Ni1 Pt2 Y3 (P21/m), Ca atom occupying an Y lattice site (Ca_Y) (next to 1 Ni and 6 Pt), 1 in 12 by PET-OMat-S (machine-learned potential) → ΔE_sub 0.70 eV
Ba1 Cu3 S3 (R-3), Cl atom occupying a S lattice site (Cl_S), 1 in 12 by r2SCAN → ΔE_sub -0.99 eV
Co2 H3 Mo2 Na1 O10 (C2/m), Cu atom occupying a Co lattice site (Cu_Co), 1 in 4 by PBEsol (remark: doubtful: the cell isn't fully relaxed) → ΔE_sub 0.23 eV
Hf3NbC4 (Cmmm), Si substituting for C (next to 4 Hf and 2 Nb), 1 in 16 by r2SCAN → ΔE_sub 3.27 eV
Ta2NbVN4 (Pmm2), C substituting for N (next to 1 Nb, 3 Ta and 2 V), 1 in 16 by MS1 (remark: doubtful: it includes the strain energy of another functional's geometry) → ΔE_sub 1.78 eV
Ag4 Ge2 Hg1 S7 (Cc), Ga atom occupying a Ge lattice site (Ga_Ge) (site 1 of 2), 1 in 4 by LDA → ΔE_sub -0.25 eV
Ru1 Zn6 (Fm-3m), In atom occupying a Zn lattice site (In_Zn), 1 in 24 by r2SCAN → ΔE_sub 0.68 eV
hexagonal WSi2, Y atom occupying a W lattice site (Y_W), 1 in 9 by PBEsol → ΔE_sub 1.00 eV
S3 Se1 Ta1 W1 (P1), Cl atom occupying a Se lattice site (Cl_Se) (next to 2 Ta and 1 W), 1 in 4 by HSE06+D3(BJ) (remark: doubtful: it includes the strain energy of another functional's geometry) → ΔE_sub -0.91 eV
Pd1 Sn3 Sr2 (Fmmm), Pt atom occupying a Pd lattice site (Pt_Pd), 1 in 4 by r2SCAN → ΔE_sub -0.25 eV
InTe-II, Bi atom occupying an In lattice site (Bi_In), 1 in 16 by PET-OMat-S (machine-learned potential) → ΔE_sub 0.45 eV
Sc3Bi2Se (C2/m), Mo substituting for Bi (site 2 of 3), 1 in 12 by r2SCAN → ΔE_sub 2.81 eV
Al1 As2 Ga4 P3 (R3m), In atom occupying a Ga lattice site (In_Ga) (site 1 of 4), 1 in 16 by SCAN+rVV10 (remark: doubtful: it includes the strain energy of another functional's geometry) → ΔE_sub 0.52 eV
Ti3Ta2NbRu6 (P-3m1), Zr substituting for Ta, 1 in 8 by PBEsol → ΔE_sub -0.55 eV
Fe1 H2 O5 P1 (C2/c), Mn atom occupying a Fe lattice site (Mn_Fe), 1 in 4 by r²SCAN+rVV10 (remark: not the ground state; doubtful: the cell isn't fully relaxed) → ΔE_sub -1.38 eV
Ta5As2P3 (P-6m2), B substituting for P (site 2 of 2), 1 in 9 by HSE06 (remark: doubtful: it includes the strain energy of another functional's geometry) → ΔE_sub 2.74 eV
Ag2CO3 (P21/m), Se substituting for C, 1 in 6 by r²SCAN+D3(BJ)-ATM → ΔE_sub 2.23 eV
Al1 Ir2 Zn1 (P4/mmm), Mn atom occupying an Ir lattice site (Mn_Ir), 1 in 16 by PBEsol → ΔE_sub 0.76 eV
A15 Nb3Sn (Pm-3n), Ca substituting for Nb, 1 in 24 by PBEsol → ΔE_sub 1.52 eV
Al2 Ta1 Ti1 (P4/mmm), Zn atom occupying an Al lattice site (Zn_Al), 1 in 16 by r2SCAN → ΔE_sub 0.53 eV
Pt3 Te8 V1 (P-3m1), Ta atom occupying a Pt lattice site (Ta_Pt) (site 2 of 2), 1 in 9 by rVV10 → ΔE_sub 1.42 eV
beta-HgS (F-43m), P substituting for S, 1 in 16 by SevenNet-0 (machine-learned potential) → ΔE_sub 0.84 eV
C2 Cr3 (Cmcm), Mo atom occupying a Cr lattice site (Mo_Cr) (site 2 of 2), 1 in 18 by HSE06 → ΔE_sub -0.73 eV
As3 S6 Sc1 (P21/m), O atom occupying a S lattice site (O_S) (site 2 of 6), 1 in 24 by HSE06+D3(BJ) (remark: doubtful: it includes the strain energy of another functional's geometry) → ΔE_sub -0.87 eV